We ran vdW-DF2 on an ultrathin sheet of Sn3CuO4 (remark: doubtful) and found that its WF is 5.00 eV.
When an ultrathin sheet of rhombohedral ScHCl in R-3m (layer count 2) is calculated with N12, the WF is 3.82 eV.
We ran r2SCAN+SOC on a (11-20)-oriented surface of hexagonal BaPdAs in P-6m2 (4.3 Å thick film) and found that its WF is 3.47 eV.
When a (110)-oriented surface of tetragonal Fe2Co2Pd in I4/mmm (7.9 Å thick film) is calculated with PBEsol, the WF is 4.96 eV.
When a (100)-oriented surface of orthorhombic BaMgAuGa2 in Imm2 (11.1 Å thick film) is calculated with PBEsol, the WF is 3.53 eV.
When the (11-20) surface of CaIn2Ge2 in P-3m1 (8.9 Å film) is calculated with r2SCAN+D3(BJ)-ATM (remark: doubtful), the WF is 3.88 eV.
We ran SOGGA on a (11-20)-oriented surface of rhombohedral SnGe8C in R3m (7.9 Å thick film) and found that its WF is 4.46 eV.
When the (10-10) surface of ScPdP in P-62m (11.3 Å film) is calculated with PBEsol, the WF is 3.01 eV.
We ran HSE06 on a (101)-oriented surface of tetragonal Y5PtZn4 in P4/mmm (13.8 Å thick film) and found that its WF is 3.40 eV.
When a (001) film of HfNb2Ge (about 8 Å thick (on the ordered crystal's own axes)) is calculated with HSE06, the WF is 4.25 eV.
When a (001)-oriented surface of monoclinic Cr2Ta2C3 in C2/m (9.7 Å thick film) is calculated with LDA, the WF is 4.24 eV.
When a (110)-oriented surface of tetragonal Pt3AuZn4 in P4/mmm (4.0 Å thick film) is calculated with HISS, the WF is 4.75 eV.